Simulation summary

When RhCl(PF3)2* → RhCl(PF3)* + PF3* on Rh(111) precovered with 5.1 O atoms/nm² (A = 1.57 nm²) is calculated with rev-vdW-DF2 (remark: this method missed its lab check on clean surfaces' barriers; the barrier may be too high, as the path starts above the reactants' lowest state), the activation barrier from the adsorbed reactant is 0.64 eV, the energy of the transition state relative to the gas-phase reactant is -2.01 eV and the energy of the transition state less that on the clean surface, both relative to the gas is 1.19 eV. When Si–N bond cleavage in the silicon nitride cluster model Si(OH)3-NHSi(OH)3 by F⁻ with NH4⁺ in aqueous solution (associative route in 1 M pre-associated etchant with 3 extra explicit solvent waters) is calculated with PBE0-D3(BJ)/SMD//B3LYP-D4 (remark: this method missed its lab check; the change with temperature is unreliable; ωB97M-V's Si-N barriers are far below those from measured etch rates), the log10 of the Eyring rate per bond in s⁻¹ (80 °C, 1 mol/L of preassociated etchant) is 5.8. When Ti interstitial in a-HfSiO4 (in charge state +2, EF = (E_VBM + E_CBM)/2, averaged over the most favourable site per cell) is calculated with DFT-r2SCAN (remark: not checked against measurements; a learned potential made the glass), the solution energy (against bulk Ti) is -1.69 eV and the solution energy (against a free Ti atom) is -6.33 eV. When a shorted capacitor of wurtzite AlN (0001) between Pt(111) electrodes (8 cation planes thick, fcc Pt strained to fit the film, abrupt single-domain model, with 1 N removed and 1 O added for each outermost cation at its top interface, polarized toward the top interface, at the interface that the polarization points toward) is calculated with r2SCAN+rVV10 (remark: not checked against measurements; an electrode reconstructed), the areal density of contacts from the film's Al to the electrode's Pt is 28.0 per nm², the shortest length of contacts from the film's Al to the electrode's Pt is 2.32 Å and the mean length of contacts from the film's Al to the electrode's Pt is 2.43 Å. When N on O's site next to Y on La's site in hexagonal La2O3 (space group P-3m1) (charge -1, on the O site with 6 La at 2.73 Å, atom: N with 1 Y at 2.60 Å, 5 La at 2.64 to 2.79 Å and 6 O at 3.10 to 3.23 Å, part of the defect) is calculated with HSE06 ΔSCF on r2SCAN geometries (remark: such values missed their lab check), the core-level N 1s binding-energy shift (relative to N on O's site at charge -1) is -0.07 eV. We ran r2SCAN+rVV10 on the reaction Se-Se + HCl → Se-Cl + H-Se of one molecule with one Se-Se bond in GeSe2 in the amorphous state (at one 2.44 Å bond picked as typical, with the attacked Se bonded to 1 Ge and 1 Se, and the leaving Se to 1 Ge and 1 Se at an angle of 93° to the bond, with the molecule beside it, before it reacts) (remark: a learned potential made the glass) and found that its Bader charge of the attacked Se is -0.27 e, its Bader charge of the leaving Se is -0.22 e, its Bader charge of the molecule's Cl is -0.38 e and its Bader charge of the transferred H is 0.32 e. When vacancy-assisted germanium migration in AlSc (space group #221) (occupying the Al lattice site, associated with a missing Al atom) is calculated with DFT-r2SCAN, the Bader charge of Ge (in the lowest state) is -1.96 e, the magnetic moment of Ge (in the lowest state) is 0 μB, the relaxation volume (in the lowest state) is -5.2 Å³, the shortest Ge-Sc distance (in the lowest state) is 2.82 Å and the shortest Ge-Al distance (in the lowest state) is 3.44 Å. We ran DFT-HSE06 on a pair made of titanium incorporated on the hafnium sublattice and aluminum incorporated on the silicon sublattice in zircon-type hafnium silicate (charge 0, spin 1/2, about Cs symmetry, nucleus: Al with 4 O at 1.70 to 1.83 Å, part of the defect, 1.83 Å from the atom with the most spin) (remark: the isotropic part lacks core polarization) and found that its principal ²⁷Al hyperfine value (smallest in size) is -18.2 MHz, its principal ²⁷Al hyperfine value (middle in size) is -22.3 MHz and its principal ²⁷Al hyperfine value (largest in size) is -22.9 MHz.